First-principles data

crystal	symmetry	method	compression modulus [GPa]
SrRhNi	Imma	DFT (PBEsol)	108